formula, case, method, remark, "band centre of the lowest spin-majority V d band within the conduction band, measured from the valence band maximum [eV]", "bottom of the lowest majority-spin V d level in the conduction band, above the valence band edge [eV]", upper band edge of the lowest majority-channel V d state in the conduction band relative to the VBM [eV], filling fraction of the lowest majority-spin V d level resonant with the conduction band [%], V weight of the lowest majority-spin V d level in the conduction band [%]
ZnO (P63mc) with V on 6.25% of the Zn sites (2.6×10²¹ cm⁻³), "periodic array of neutral dopants, at the undoped r2SCAN lattice, no spin-orbit coupling", TASK on r2SCAN geometries, "not checked against measurements; dopant states pin the Fermi level, so the carrier count is an estimate", 3.72, 3.27, 3.95, 13, 74